Computed values

Formula & Symmetry & Method & Average volume per atom [Å³ per atom] \\
\hline
Ba$_{2}$SiS & Cmcm & r2SCAN+rVV10 & 33 \\
La$_{3}$Au$_{9}$Ga$_{2}$ & Immm & DFT-r2SCAN & 22 \\
KInSiF6 & P312 & DFT-r2SCAN & 17 \\
Ta$_{2}$W$_{3}$Mo$_{2}$ & R$\bar{3}$m & DFT-r2SCAN & 16 \\